Relaxed structures from a DFT study of Si on C's site at the threading edge (a-type) dislocation in SiC (P63mc)

They can include metastable forms and reference structures, such as a clean host or a free molecule. Learned potentials proposed many of the starting structures, and made any amorphous part.

The defect in the perfect supercell (C239Si241), relaxed in r2SCAN:
480
Lattice="15.3883 -15.992 0 15.3883 15.992 0 0 0 10.0766" pbc="T T T"
Si 16.928 -13.076 0.085
Si 3.296 -0.127 0.085
Si 30.56 -0.127 0.085
C 13.845 -13.325 1.881
C 16.927 -13.275 1.948
C 12.31 -10.659 1.887
C 15.383 -10.641 1.886
C 18.472 -10.641 1.886
C 7.698 -8.001 1.887
C 10.773 -7.996 1.887
C 13.846 -7.985 1.887
C 16.927 -7.984 1.888
C 20.008 -7.985 1.887
C 6.164 -5.341 1.887
C 9.238 -5.334 1.887
C 12.312 -5.326 1.887
C 15.388 -5.324 1.887
C 18.466 -5.324 1.887
C 21.543 -5.326 1.887
C 24.616 -5.334 1.887
C 4.632 -2.682 1.886
C 7.704 -2.671 1.888
C 10.777 -2.665 1.887
C 13.852 -2.662 1.887
C 16.927 -2.661 1.887
C 20.003 -2.662 1.887
C 23.077 -2.665 1.887
C 26.15 -2.671 1.888
C 3.123 -0.027 1.948
C 6.177 -0.006 1.886
C 9.245 -0.001 1.887
C 12.317 0.001 1.887
C 15.39 0.003 1.887
C 18.464 0.003 1.887
C 21.538 0.001 1.887
C 24.609 -0.001 1.887
C 27.678 -0.006 1.886
C 30.731 -0.028 1.948
C 4.621 2.667 1.881
C 7.698 2.664 1.887
C 10.775 2.665 1.887
C 13.851 2.666 1.887
C 16.927 2.667 1.887
C 20.004 2.666 1.887
C 23.08 2.665 1.887
C 26.157 2.664 1.887
C 6.156 5.333 1.887
C 9.232 5.329 1.887
C 12.311 5.329 1.887
C 15.388 5.33 1.887
C 18.466 5.33 1.887
C 21.544 5.329 1.887
C 24.622 5.329 1.887
C 7.693 7.996 1.887
C 10.768 7.991 1.887
C 13.848 7.993 1.887
C 16.927 7.994 1.887
C 20.007 7.993 1.887
C 12.303 10.651 1.887
C 15.386 10.656 1.887
C 18.468 10.656 1.887
C 13.834 13.31 1.886
C 16.927 13.32 1.881
Si 15.379 -14.211 2.514
Si 13.85 -11.545 2.517
Si 16.927 -11.504 2.543
Si 9.236 -8.887 2.518
Si 12.312 -8.881 2.518
Si 15.385 -8.868 2.52
Si 18.469 -8.868 2.52
Si 21.543 -8.881 2.518
Si 7.701 -6.226 2.519
Si 10.776 -6.219 2.518
Si 13.85 -6.211 2.519
Si 16.927 -6.21 2.519
Si 20.005 -6.211 2.519
Si 23.079 -6.219 2.518
Si 6.169 -3.567 2.52
Si 9.242 -3.557 2.519
Si 12.314 -3.551 2.519
Si 21.54 -3.551 2.519
Si 24.613 -3.557 2.519
Si 15.39 -3.549 2.519
Si 18.465 -3.549 2.519
Si 1.539 -0.901 2.514
Si 4.657 -0.913 2.542
Si 7.712 -0.894 2.52
Si 10.781 -0.889 2.519
Si 13.853 -0.886 2.519
Si 16.927 -0.885 2.519
Si 20.001 -0.886 2.519
Si 23.074 -0.889 2.519
Si 26.143 -0.894 2.52
Si 29.197 -0.913 2.542
Si 3.087 1.781 2.514
Si 6.161 1.773 2.516
Si 9.238 1.776 2.518
Si 12.313 1.778 2.518
Si 15.389 1.779 2.518
Si 18.465 1.779 2.518
Si 21.541 1.778 2.518
Si 24.617 1.776 2.518
Si 27.694 1.773 2.517
Si 4.616 4.448 2.517
Si 7.694 4.442 2.518
Si 10.772 4.442 2.518
Si 13.85 4.442 2.518
Si 16.927 4.443 2.518
Si 20.005 4.442 2.518
Si 23.083 4.442 2.518
Si 26.16 4.441 2.518
Si 9.23 7.105 2.518
Si 12.309 7.105 2.518
Si 15.388 7.106 2.518
Si 18.467 7.106 2.518
Si 21.546 7.105 2.518
Si 10.765 9.766 2.519
Si 13.846 9.769 2.518
Si 16.927 9.77 2.518
Si 20.009 9.769 2.518
Si 12.298 12.425 2.52
Si 15.383 12.433 2.516
Si 18.472 12.433 2.516
C 15.385 -14.214 4.402
C 13.852 -11.548 4.413
C 16.927 -11.508 4.412
C 9.237 -8.887 4.413
C 12.313 -8.883 4.413
C 15.386 -8.87 4.413
C 18.468 -8.87 4.413
C 21.542 -8.883 4.413
C 7.701 -6.225 4.413
C 10.777 -6.22 4.413
C 13.85 -6.212 4.413
C 16.927 -6.21 4.413
C 20.004 -6.212 4.413
C 23.078 -6.22 4.413
C 6.168 -3.565 4.413
C 9.241 -3.557 4.413
C 12.315 -3.551 4.413
C 21.54 -3.551 4.413
C 24.613 -3.557 4.413
C 15.39 -3.549 4.413
C 18.465 -3.549 4.413
C 1.539 -0.895 4.402
C 4.654 -0.911 4.412
C 7.709 -0.894 4.413
C 10.78 -0.889 4.413
C 13.853 -0.886 4.413
C 16.927 -0.885 4.413
C 20.002 -0.886 4.413
C 23.075 -0.889 4.413
C 26.145 -0.894 4.413
C 29.201 -0.911 4.412
C 3.082 1.778 4.402
C 6.157 1.773 4.413
C 9.236 1.776 4.413
C 12.312 1.778 4.413
C 15.389 1.779 4.413
C 18.465 1.779 4.413
C 21.542 1.778 4.413
C 24.619 1.776 4.413
C 27.698 1.773 4.413
C 4.614 4.444 4.413
C 7.693 4.441 4.413
C 10.771 4.442 4.413
C 13.85 4.443 4.413
C 16.927 4.443 4.413
C 20.005 4.443 4.413
C 23.083 4.442 4.413
C 26.162 4.441 4.413
C 9.23 7.105 4.413
C 12.309 7.106 4.413
C 15.388 7.107 4.413
C 18.467 7.107 4.413
C 21.546 7.106 4.413
C 10.765 9.767 4.413
C 13.847 9.77 4.413
C 16.927 9.772 4.413
C 20.008 9.77 4.413
C 12.299 12.427 4.413
C 15.385 12.437 4.413
C 18.47 12.437 4.413
Si 13.85 -13.328 5.036
Si 16.927 -13.295 4.99
Si 12.312 -10.66 5.036
Si 15.385 -10.644 5.04
Si 18.47 -10.644 5.04
Si 7.698 -8 5.037
Si 10.774 -7.996 5.037
Si 13.848 -7.987 5.037
Si 16.927 -7.985 5.037
Si 20.006 -7.987 5.037
Si 6.163 -5.339 5.037
Si 9.238 -5.334 5.037
Si 12.312 -5.327 5.037
Si 15.389 -5.324 5.037
Si 18.466 -5.324 5.037
Si 21.542 -5.327 5.037
Si 24.616 -5.334 5.037
Si 4.631 -2.679 5.04
Si 7.704 -2.671 5.037
Si 10.777 -2.665 5.037
Si 13.852 -2.662 5.037
Si 16.927 -2.661 5.037
Si 20.003 -2.662 5.037
Si 23.077 -2.665 5.037
Si 26.151 -2.671 5.037
Si 3.107 -0.018 4.99
Si 6.173 -0.007 5.04
Si 9.243 -0.002 5.037
Si 12.316 0.001 5.037
Si 15.39 0.003 5.037
Si 18.465 0.003 5.037
Si 21.539 0.001 5.037
Si 24.612 -0.002 5.037
Si 27.681 -0.006 5.04
Si 30.748 -0.018 4.99
Si 4.617 2.664 5.036
Si 7.696 2.664 5.036
Si 10.774 2.665 5.037
Si 13.851 2.666 5.037
Si 16.927 2.667 5.037
Si 20.004 2.666 5.037
Si 23.081 2.665 5.037
Si 26.159 2.664 5.036
Si 6.155 5.332 5.036
Si 9.232 5.329 5.036
Si 12.31 5.33 5.037
Si 15.388 5.331 5.037
Si 18.466 5.331 5.037
Si 21.544 5.33 5.037
Si 24.623 5.329 5.036
Si 7.692 7.996 5.037
Si 10.768 7.992 5.037
Si 13.848 7.994 5.037
Si 16.927 7.995 5.036
Si 20.007 7.994 5.037
Si 12.303 10.653 5.037
Si 15.387 10.659 5.036
Si 18.468 10.659 5.036
Si 13.836 13.313 5.04
Si 16.927 13.325 5.036
C 13.85 -13.328 6.929
C 16.927 -13.281 6.854
C 12.311 -10.66 6.925
C 15.385 -10.646 6.925
C 18.47 -10.646 6.925
C 7.698 -8 6.925
C 10.774 -7.996 6.925
C 13.848 -7.987 6.924
C 16.927 -7.985 6.925
C 20.007 -7.987 6.924
C 6.163 -5.339 6.924
C 9.238 -5.333 6.925
C 12.312 -5.327 6.925
C 15.389 -5.324 6.925
C 18.466 -5.324 6.925
C 21.543 -5.327 6.925
C 24.617 -5.333 6.925
C 4.629 -2.678 6.925
C 7.704 -2.671 6.925
C 10.777 -2.665 6.925
C 13.852 -2.662 6.925
C 16.927 -2.661 6.925
C 20.003 -2.662 6.925
C 23.078 -2.665 6.925
C 26.151 -2.671 6.925
C 3.119 -0.025 6.854
C 6.171 -0.005 6.925
C 9.243 -0.002 6.924
C 12.316 0.001 6.925
C 15.39 0.002 6.925
C 18.465 0.002 6.925
C 21.539 0.001 6.925
C 24.612 -0.002 6.924
C 27.683 -0.005 6.925
C 30.736 -0.025 6.854
C 4.616 2.664 6.93
C 7.697 2.664 6.925
C 10.774 2.665 6.925
C 13.851 2.666 6.925
C 16.927 2.666 6.925
C 20.004 2.666 6.925
C 23.081 2.665 6.925
C 26.158 2.664 6.925
C 6.156 5.332 6.925
C 9.233 5.329 6.925
C 12.31 5.33 6.925
C 15.388 5.33 6.925
C 18.466 5.33 6.925
C 21.544 5.33 6.925
C 24.622 5.329 6.925
C 7.693 7.996 6.925
C 10.768 7.992 6.925
C 13.848 7.993 6.925
C 16.927 7.994 6.925
C 20.007 7.993 6.925
C 12.304 10.653 6.924
C 15.387 10.658 6.925
C 18.468 10.658 6.925
C 13.838 13.314 6.925
C 16.927 13.325 6.929
Si 1.539 0.887 7.292
Si 15.39 -12.425 7.547
Si 18.465 -12.425 7.547
Si 3.091 -1.785 7.547
Si 4.628 0.879 7.547
Si 29.226 0.88 7.547
Si 15.376 14.207 7.547
Si 12.309 -12.438 7.557
Si 10.771 -9.773 7.556
Si 13.845 -9.761 7.556
Si 16.927 -9.761 7.556
Si 20.01 -9.761 7.556
Si 9.235 -7.11 7.556
Si 12.309 -7.102 7.556
Si 15.387 -7.1 7.556
Si 18.467 -7.1 7.556
Si 21.545 -7.102 7.556
Si 4.625 -4.455 7.556
Si 7.7 -4.447 7.556
Si 10.774 -4.441 7.557
Si 13.85 -4.438 7.557
Si 16.927 -4.437 7.557
Si 20.004 -4.438 7.557
Si 23.08 -4.441 7.557
Si 26.155 -4.447 7.556
Si 6.166 -1.784 7.555
Si 9.24 -1.778 7.556
Si 12.314 -1.775 7.557
Si 15.39 -1.774 7.557
Si 18.465 -1.774 7.557
Si 21.54 -1.775 7.557
Si 24.615 -1.778 7.556
Si 27.689 -1.784 7.555
Si 7.708 0.887 7.556
Si 10.779 0.889 7.556
Si 13.853 0.89 7.557
Si 16.927 0.89 7.557
Si 20.002 0.89 7.557
Si 23.076 0.889 7.556
Si 26.147 0.887 7.556
Si 6.158 3.554 7.557
Si 9.235 3.553 7.556
Si 12.312 3.554 7.556
Si 15.389 3.554 7.556
Si 18.466 3.554 7.556
Si 21.542 3.554 7.556
Si 24.62 3.553 7.556
Si 7.695 6.219 7.556
Si 10.771 6.216 7.556
Si 13.849 6.217 7.556
Si 16.927 6.218 7.556
Si 20.005 6.217 7.556
Si 23.084 6.216 7.556
Si 9.231 8.882 7.556
Si 12.307 8.878 7.556
Si 15.388 8.881 7.556
Si 18.467 8.881 7.556
Si 21.548 8.878 7.556
Si 13.842 11.537 7.556
Si 16.927 11.545 7.557
C 15.351 -12.363 9.447
C 18.504 -12.363 9.447
C 13.83 -9.74 9.45
C 20.025 -9.74 9.45
C 4.635 -4.478 9.45
C 3.124 -1.849 9.447
C 4.701 0.883 9.447
C 7.733 0.889 9.45
C 26.122 0.889 9.45
C 29.154 0.883 9.447
C 13.831 11.514 9.45
C 15.342 14.143 9.447
C 12.303 -12.434 9.451
C 10.768 -9.771 9.451
C 16.927 -9.752 9.451
C 9.234 -7.11 9.451
C 12.304 -7.095 9.451
C 15.386 -7.096 9.451
C 18.469 -7.096 9.451
C 21.55 -7.095 9.451
C 7.701 -4.45 9.451
C 10.773 -4.439 9.451
C 13.85 -4.437 9.451
C 16.927 -4.436 9.451
C 20.005 -4.437 9.451
C 23.081 -4.439 9.451
C 26.153 -4.45 9.451
C 6.173 -1.788 9.451
C 9.243 -1.778 9.451
C 12.315 -1.775 9.451
C 15.39 -1.773 9.451
C 18.465 -1.773 9.451
C 21.539 -1.775 9.451
C 24.612 -1.778 9.451
C 27.681 -1.788 9.451
Si 1.54 0.887 9.454
C 10.787 0.89 9.45
C 13.855 0.89 9.451
C 16.927 0.891 9.451
C 20 0.89 9.451
C 23.067 0.89 9.45
C 6.164 3.558 9.451
C 9.239 3.554 9.451
C 12.314 3.554 9.451
C 15.389 3.554 9.451
C 18.465 3.554 9.451
C 21.541 3.554 9.451
C 24.616 3.554 9.451
C 7.699 6.221 9.451
C 10.772 6.215 9.451
C 13.85 6.216 9.451
C 16.927 6.216 9.451
C 20.005 6.216 9.451
C 23.083 6.214 9.451
C 9.232 8.882 9.451
C 12.304 8.87 9.45
C 15.388 8.876 9.451
C 18.467 8.876 9.451
C 21.551 8.87 9.45
C 16.927 11.538 9.45
Si 13.841 -13.323 10.071
Si 12.306 -10.655 10.074
Si 15.364 -10.609 10.072
Si 18.491 -10.609 10.072
Si 7.699 -8.004 10.075
Si 10.772 -7.994 10.075
Si 13.841 -7.975 10.075
Si 16.927 -7.979 10.075
Si 20.014 -7.975 10.075
Si 6.169 -5.351 10.075
Si 9.239 -5.334 10.075
Si 12.31 -5.323 10.075
Si 15.388 -5.322 10.075
Si 18.466 -5.322 10.075
Si 21.545 -5.323 10.075
Si 24.616 -5.334 10.075
Si 4.65 -2.715 10.072
Si 7.709 -2.674 10.075
Si 10.778 -2.665 10.075
Si 13.852 -2.662 10.075
Si 16.927 -2.661 10.075
Si 20.002 -2.662 10.075
Si 23.076 -2.665 10.075
Si 26.146 -2.674 10.075
Si 6.214 -0.006 10.072
Si 9.257 -0.001 10.075
Si 12.32 0.001 10.075
Si 15.391 0.003 10.075
Si 18.464 0.002 10.075
Si 21.535 0.001 10.075
Si 24.598 -0.001 10.075
Si 27.641 -0.006 10.072
Si 4.625 2.669 10.07
Si 7.703 2.666 10.074
Si 10.777 2.665 10.075
Si 13.852 2.666 10.075
Si 16.927 2.666 10.075
Si 20.003 2.666 10.075
Si 23.078 2.665 10.075
Si 26.151 2.666 10.074
Si 6.161 5.337 10.074
Si 9.235 5.329 10.075
Si 12.311 5.329 10.075
Si 15.389 5.329 10.075
Si 18.466 5.329 10.075
Si 21.543 5.329 10.075
Si 24.62 5.329 10.075
Si 7.694 7.998 10.075
Si 10.768 7.988 10.075
Si 13.848 7.99 10.075
Si 16.927 7.991 10.075
Si 20.007 7.99 10.075
Si 12.297 10.641 10.075
Si 15.385 10.651 10.074
Si 18.47 10.651 10.074
Si 13.816 13.277 10.072
Si 16.927 13.315 10.07

The defect in the perfect supercell (C239Si241, charge +2), relaxed in r2SCAN:
480
Lattice="15.3883 -15.992 0 15.3883 15.992 0 0 0 10.0766" pbc="T T T"
Si 4.63 2.669 -0.001
Si 26.147 2.669 0
Si 15.389 5.33 -0.001
Si 18.464 5.33 -0.001
Si 13.849 7.993 -0.001
Si 16.928 7.993 -0.001
Si 15.389 10.658 0.002
C 13.814 -13.291 1.88
C 16.962 -13.292 1.879
C 15.388 -10.655 1.884
C 12.293 -10.645 1.882
C 18.484 -10.646 1.882
C 7.694 -7.997 1.887
C 10.768 -7.992 1.886
C 13.848 -7.993 1.885
C 16.929 -7.993 1.885
C 20.009 -7.992 1.886
C 6.162 -5.335 1.887
C 9.236 -5.331 1.887
C 12.312 -5.33 1.886
C 15.388 -5.33 1.886
C 18.465 -5.33 1.886
C 21.541 -5.331 1.887
C 24.615 -5.336 1.887
C 4.636 -2.671 1.887
C 7.707 -2.667 1.887
C 10.778 -2.666 1.887
C 13.852 -2.665 1.886
C 16.925 -2.665 1.887
C 19.998 -2.666 1.887
C 23.07 -2.667 1.887
C 26.141 -2.671 1.887
C 3.175 0.002 1.884
C 6.203 0.002 1.884
C 9.253 0.001 1.886
C 12.318 0 1.886
C 15.389 0 1.887
C 18.459 0 1.887
C 21.524 0.001 1.887
C 24.575 0.002 1.885
C 27.602 0.002 1.884
C 4.632 2.67 1.889
C 7.706 2.668 1.886
C 10.778 2.666 1.886
C 13.852 2.666 1.887
C 16.925 2.666 1.887
C 19.998 2.666 1.887
C 23.071 2.668 1.887
C 26.145 2.67 1.889
C 6.163 5.334 1.886
C 9.237 5.33 1.886
C 12.313 5.33 1.887
C 15.389 5.33 1.887
C 18.464 5.33 1.887
C 21.54 5.33 1.887
C 24.614 5.334 1.887
C 7.695 7.995 1.887
C 10.77 7.989 1.886
C 13.85 7.993 1.887
C 16.928 7.993 1.887
C 20.008 7.989 1.886
C 12.299 10.638 1.884
C 18.479 10.637 1.884
C 15.389 10.659 1.89
C 13.82 13.275 1.883
C 16.958 13.274 1.883
Si 15.389 15.967 1.852
Si 13.826 -11.497 2.52
Si 16.949 -11.498 2.52
Si 9.23 -8.882 2.519
Si 12.304 -8.866 2.52
Si 15.388 -8.867 2.518
Si 18.472 -8.867 2.52
Si 21.547 -8.882 2.519
Si 7.701 -6.221 2.519
Si 10.774 -6.214 2.519
Si 13.85 -6.212 2.518
Si 16.927 -6.212 2.518
Si 20.003 -6.214 2.519
Si 23.076 -6.221 2.519
Si 6.176 -3.561 2.519
Si 9.244 -3.554 2.519
Si 12.315 -3.552 2.519
Si 15.388 -3.551 2.519
Si 18.461 -3.552 2.519
Si 21.533 -3.555 2.519
Si 24.601 -3.561 2.52
Si 4.693 -0.89 2.517
Si 7.727 -0.89 2.519
Si 10.786 -0.888 2.519
Si 13.853 -0.887 2.519
Si 16.923 -0.887 2.519
Si 19.991 -0.888 2.519
Si 23.05 -0.89 2.52
Si 26.083 -0.891 2.517
Si 3.109 1.782 2.53
Si 6.177 1.779 2.519
Si 9.245 1.777 2.519
Si 12.316 1.777 2.519
Si 15.388 1.777 2.519
Si 18.461 1.777 2.519
Si 21.532 1.777 2.519
Si 24.6 1.779 2.52
Si 27.667 1.782 2.53
Si 4.631 4.449 2.52
Si 7.702 4.444 2.519
Si 10.776 4.442 2.519
Si 13.851 4.441 2.519
Si 16.926 4.441 2.519
Si 20.001 4.442 2.519
Si 23.075 4.444 2.519
Si 26.145 4.449 2.52
Si 9.231 7.104 2.519
Si 12.31 7.104 2.52
Si 15.389 7.104 2.52
Si 18.467 7.104 2.52
Si 21.546 7.104 2.519
Si 10.757 9.76 2.521
Si 13.847 9.766 2.521
Si 16.931 9.766 2.521
Si 20.02 9.76 2.521
Si 12.271 12.4 2.519
Si 15.389 12.432 2.531
Si 18.506 12.4 2.519
Si 15.388 -13.943 2.625
Si 1.785 -0.993 2.614
Si 28.991 -0.993 2.615
C 13.843 -11.537 4.407
C 16.934 -11.537 4.407
C 9.233 -8.884 4.413
C 12.308 -8.879 4.412
C 15.388 -8.881 4.411
C 18.468 -8.88 4.412
C 21.544 -8.884 4.413
C 7.699 -6.221 4.413
C 10.774 -6.218 4.412
C 13.85 -6.219 4.412
C 16.927 -6.219 4.412
C 20.003 -6.218 4.412
C 23.078 -6.221 4.413
C 6.167 -3.558 4.412
C 9.24 -3.555 4.412
C 12.314 -3.555 4.412
C 15.388 -3.555 4.412
C 18.463 -3.555 4.412
C 21.537 -3.555 4.413
C 24.61 -3.558 4.413
C 4.643 -0.892 4.409
C 7.709 -0.89 4.413
C 10.78 -0.89 4.412
C 13.852 -0.89 4.412
C 16.925 -0.89 4.412
C 19.997 -0.89 4.413
C 23.067 -0.891 4.413
C 26.134 -0.893 4.41
C 3.086 1.775 4.419
C 6.165 1.776 4.413
C 9.24 1.776 4.412
C 12.314 1.776 4.412
C 15.388 1.776 4.412
C 18.463 1.776 4.413
C 21.537 1.776 4.413
C 24.612 1.776 4.413
C 27.691 1.775 4.419
C 4.622 4.444 4.413
C 7.698 4.442 4.412
C 10.774 4.442 4.412
C 13.851 4.442 4.413
C 16.927 4.442 4.413
C 20.003 4.442 4.413
C 23.079 4.442 4.413
C 26.155 4.444 4.413
C 9.232 7.106 4.412
C 12.311 7.107 4.413
C 15.389 7.107 4.413
C 18.466 7.107 4.413
C 21.545 7.105 4.413
C 10.765 9.767 4.413
C 13.848 9.772 4.414
C 16.929 9.772 4.414
C 20.012 9.767 4.413
C 12.295 12.427 4.409
C 15.389 12.442 4.42
C 18.482 12.427 4.409
C 15.388 -14.169 4.46
C 1.588 -0.909 4.469
C 29.189 -0.908 4.469
Si 12.297 -10.652 5.04
Si 15.388 -10.653 5.039
Si 18.479 -10.652 5.04
Si 7.693 -7.997 5.038
Si 10.767 -7.992 5.038
Si 13.847 -7.992 5.038
Si 16.929 -7.992 5.038
Si 20.01 -7.993 5.038
Si 6.162 -5.335 5.038
Si 9.236 -5.331 5.038
Si 12.312 -5.33 5.038
Si 15.388 -5.329 5.038
Si 18.465 -5.33 5.038
Si 21.541 -5.331 5.038
Si 24.615 -5.336 5.039
Si 4.633 -2.672 5.038
Si 7.706 -2.667 5.038
Si 10.778 -2.666 5.038
Si 13.851 -2.665 5.038
Si 16.925 -2.665 5.038
Si 19.999 -2.666 5.038
Si 23.071 -2.667 5.039
Si 26.144 -2.672 5.038
Si 6.178 -0.001 5.04
Si 9.246 -0.001 5.038
Si 12.316 -0.001 5.038
Si 15.388 -0.001 5.037
Si 18.46 -0.001 5.038
Si 21.531 -0.001 5.039
Si 24.599 -0.001 5.04
Si 4.633 2.668 5.04
Si 7.705 2.666 5.038
Si 10.778 2.664 5.037
Si 13.852 2.664 5.037
Si 16.925 2.664 5.037
Si 19.999 2.665 5.037
Si 23.072 2.666 5.038
Si 26.144 2.668 5.04
Si 6.164 5.332 5.038
Si 9.238 5.329 5.037
Si 12.313 5.328 5.037
Si 15.389 5.328 5.037
Si 18.464 5.328 5.037
Si 21.539 5.329 5.038
Si 24.613 5.332 5.038
Si 7.695 7.994 5.038
Si 10.771 7.989 5.038
Si 13.85 7.991 5.038
Si 16.928 7.991 5.038
Si 20.006 7.99 5.038
Si 12.304 10.648 5.04
Si 18.474 10.648 5.039
Si 15.389 10.653 5.039
Si 15.389 15.98 5.02
Si 13.822 -13.305 5.054
Si 16.954 -13.305 5.054
Si 3.12 -0.003 5.057
Si 27.657 -0.003 5.058
Si 13.832 13.297 5.053
Si 16.946 13.297 5.053
C 13.839 -13.309 6.921
C 16.938 -13.309 6.921
C 12.306 -10.657 6.926
C 15.388 -10.659 6.924
C 18.471 -10.657 6.926
C 7.694 -7.996 6.925
C 10.771 -7.994 6.925
C 13.849 -7.995 6.925
C 16.928 -7.995 6.925
C 20.006 -7.994 6.925
C 6.16 -5.332 6.926
C 9.236 -5.33 6.925
C 12.312 -5.33 6.925
C 15.388 -5.331 6.925
C 18.465 -5.331 6.925
C 21.541 -5.331 6.926
C 24.617 -5.332 6.926
C 4.625 -2.668 6.925
C 7.701 -2.666 6.926
C 10.776 -2.666 6.925
C 13.851 -2.666 6.925
C 16.926 -2.666 6.925
C 20.001 -2.666 6.926
C 23.076 -2.666 6.926
C 26.152 -2.668 6.926
C 0 0 6.911
C 3.107 -0.002 6.925
C 6.169 0 6.927
C 9.242 0 6.925
C 12.315 0 6.925
C 15.388 0 6.925
C 18.462 0 6.925
C 21.535 0 6.926
C 24.608 0 6.927
C 27.67 -0.002 6.925
C 4.626 2.668 6.926
C 7.701 2.666 6.925
C 10.776 2.666 6.925
C 13.851 2.665 6.925
C 16.926 2.665 6.925
C 20 2.666 6.925
C 23.076 2.666 6.926
C 26.151 2.668 6.927
C 6.16 5.332 6.925
C 9.236 5.33 6.925
C 12.312 5.33 6.925
C 15.388 5.33 6.925
C 18.465 5.33 6.925
C 21.541 5.33 6.925
C 24.617 5.332 6.926
C 7.694 7.996 6.925
C 10.771 7.994 6.925
C 13.849 7.994 6.926
C 16.928 7.994 6.926
C 20.007 7.993 6.925
C 12.306 10.656 6.926
C 15.389 10.658 6.927
C 18.471 10.656 6.926
C 13.835 13.31 6.923
C 16.942 13.309 6.923
Si 1.575 0.901 7.509
Si 29.202 0.901 7.509
Si 15.389 14.178 7.509
Si 12.294 -12.429 7.56
Si 15.388 -12.432 7.55
Si 18.483 -12.43 7.559
Si 10.763 -9.768 7.556
Si 13.846 -9.768 7.555
Si 16.931 -9.768 7.555
Si 20.013 -9.768 7.556
Si 9.231 -7.106 7.557
Si 12.309 -7.105 7.556
Si 15.388 -7.105 7.556
Si 18.468 -7.105 7.556
Si 21.545 -7.106 7.557
Si 4.623 -4.448 7.557
Si 7.699 -4.443 7.557
Si 10.774 -4.441 7.557
Si 13.85 -4.441 7.557
Si 16.927 -4.441 7.557
Si 20.003 -4.442 7.557
Si 23.078 -4.443 7.557
Si 26.154 -4.448 7.557
Si 3.091 -1.783 7.554
Si 6.167 -1.778 7.557
Si 9.241 -1.777 7.557
Si 12.315 -1.776 7.557
Si 15.389 -1.776 7.557
Si 18.462 -1.776 7.557
Si 21.536 -1.777 7.557
Si 24.61 -1.778 7.558
Si 27.686 -1.783 7.554
Si 4.64 0.892 7.562
Si 7.709 0.89 7.557
Si 10.78 0.889 7.557
Si 13.852 0.888 7.557
Si 16.925 0.888 7.557
Si 19.997 0.889 7.557
Si 23.068 0.89 7.557
Si 26.137 0.892 7.562
Si 6.167 3.556 7.557
Si 9.241 3.554 7.557
Si 12.315 3.553 7.557
Si 15.389 3.552 7.557
Si 18.462 3.553 7.557
Si 21.536 3.554 7.557
Si 24.609 3.557 7.558
Si 7.699 6.219 7.557
Si 10.774 6.216 7.557
Si 13.851 6.216 7.557
Si 16.927 6.216 7.557
Si 20.003 6.216 7.557
Si 23.077 6.22 7.557
Si 9.232 8.882 7.557
Si 12.309 8.876 7.557
Si 15.389 8.877 7.558
Si 18.468 8.876 7.557
Si 21.545 8.882 7.557
Si 13.845 11.533 7.56
Si 16.932 11.533 7.56
C 15.388 -12.437 9.447
C 10.766 -9.769 9.45
C 13.848 -9.772 9.45
C 16.929 -9.772 9.45
C 20.011 -9.769 9.449
C 3.086 -1.778 9.45
C 27.691 -1.778 9.45
C 1.585 0.91 9.382
C 7.708 0.891 9.449
C 23.069 0.891 9.45
C 29.192 0.91 9.382
C 12.309 8.88 9.45
C 18.468 8.88 9.45
C 15.389 14.168 9.385
C 12.301 -12.432 9.452
C 18.476 -12.432 9.452
C 9.232 -7.106 9.451
C 12.31 -7.107 9.45
C 15.388 -7.107 9.45
C 18.467 -7.107 9.45
C 21.545 -7.106 9.451
C 4.621 -4.444 9.451
C 7.697 -4.442 9.451
C 10.774 -4.442 9.451
C 13.85 -4.442 9.45
C 16.927 -4.442 9.451
C 20.003 -4.442 9.451
C 23.079 -4.442 9.451
C 26.156 -4.444 9.451
C 6.164 -1.776 9.451
C 9.239 -1.776 9.451
C 12.314 -1.776 9.451
C 15.389 -1.776 9.451
C 18.463 -1.776 9.451
C 21.538 -1.776 9.451
C 24.613 -1.776 9.452
C 4.635 0.891 9.453
C 10.779 0.89 9.45
C 13.852 0.89 9.45
C 16.925 0.89 9.45
C 19.998 0.89 9.45
C 26.142 0.891 9.454
C 6.163 3.556 9.451
C 9.239 3.555 9.45
C 12.314 3.555 9.45
C 15.389 3.555 9.451
C 18.463 3.555 9.451
C 21.538 3.555 9.451
C 24.613 3.556 9.452
C 7.698 6.22 9.451
C 10.774 6.218 9.45
C 13.851 6.219 9.451
C 16.927 6.219 9.451
C 20.003 6.218 9.45
C 23.079 6.22 9.451
C 9.233 8.883 9.451
C 15.389 8.884 9.452
C 21.544 8.884 9.451
C 13.846 11.542 9.453
C 16.932 11.542 9.453
Si 15.388 -15.985 9.776
Si 13.843 -13.317 10.054
Si 16.934 -13.317 10.054
Si 12.303 -10.651 10.069
Si 15.388 -10.653 10.068
Si 18.474 -10.652 10.069
Si 7.694 -7.995 10.075
Si 10.77 -7.991 10.073
Si 13.849 -7.99 10.072
Si 16.928 -7.99 10.072
Si 20.007 -7.991 10.073
Si 6.162 -5.333 10.075
Si 9.237 -5.329 10.075
Si 12.312 -5.328 10.074
Si 15.388 -5.327 10.074
Si 18.464 -5.328 10.074
Si 21.54 -5.329 10.075
Si 24.615 -5.333 10.075
Si 4.631 -2.669 10.074
Si 7.705 -2.666 10.075
Si 10.778 -2.664 10.075
Si 13.851 -2.663 10.075
Si 16.925 -2.663 10.075
Si 19.999 -2.664 10.075
Si 23.072 -2.666 10.075
Si 26.146 -2.67 10.074
Si 3.101 -0.002 10.063
Si 6.178 0.001 10.074
Si 9.246 0.001 10.075
Si 12.317 0.001 10.075
Si 15.388 0.001 10.075
Si 18.46 0.001 10.075
Si 21.531 0.001 10.075
Si 24.599 0.001 10.074
Si 27.676 -0.002 10.063
Si 7.705 2.667 10.075
Si 10.778 2.666 10.075
Si 13.852 2.666 10.075
Si 16.925 2.666 10.075
Si 19.999 2.666 10.075
Si 23.072 2.667 10.075
Si 6.162 5.334 10.075
Si 9.237 5.331 10.075
Si 12.313 5.33 10.075
Si 21.54 5.331 10.075
Si 24.615 5.334 10.075
Si 7.694 7.996 10.075
Si 10.77 7.992 10.075
Si 20.008 7.992 10.075
Si 12.303 10.652 10.073
Si 18.475 10.652 10.073
Si 13.838 13.321 10.063
Si 16.939 13.321 10.063
